DFT results

compound, space group, functional, cell volume per atom [Å^3/atom]
TaVSn, Imma, GGA-PBEsol, 17.1